Simulation summary

* Ga4AsPSb2 (space group P-4m2), 1 + 1 superlattice: DFT (PBE) bulk elastic modulus 54 GPa
* tin disulfide, free-standing 2D crystal, bilayer, 0° twist, S atop Sn: DFT-LDA calculated smallest direct gap 1.465 eV
* tetragonal Zn4S2TeSe (space group #115), superlattice, 1/1 stacking: SevenNet-l3i5 (machine-learned potential) volume 23.3 Å³/atom
* monoclinic RuPtNi2Si4 (space group #6): DFT-LDA DOS within ~0.4 eV of EF 0.316 states/eV per atom
* Cu2AlInO4 (space group P3m1), 1 + 1 superlattice: DFT (PBE) volume 12.1 Å³/atom
* H2CaCdO2Cl2 (space group P3m1), 3 + 3 superlattice: DFT (PBE) me* 0.52 m0
* Y2TaNbO8 (space group P2), 1 + 1 superlattice: DFT (PBEsol) volume 12.1 Å³/atom
* monoclinic In3Ga3P5As (space group #8), superlattice, 1/1 stacking: r2SCAN0 calculated energy gap 2.44 eV
* tetragonal LaCoNiGe2 (space group #123), superlattice, 2/2 stacking: PET-OMat-S (machine-learned potential) bulk elastic modulus 103 GPa
* molybdenum diselenide, free-standing 2D crystal, parallel bilayer, Se-on-Se stacking: rev-vdW-DF2 interlayer binding energy Eb of the two sheets 0.228 J m-2
* orthorhombic KLaBi (space group #44): MACE-MPA-0 (machine-learned potential) volume 37.3 Å³/atom
* monoclinic PdCo4 (space group #12): optB86b-vdW calculated energy gap 0.00 eV